crystal, space group, method, remark, highest optical phonon frequency at Γ [cm^-1]
AgIrS₂, No. 164, GGA-PBEsol, without LO-TO splitting, 322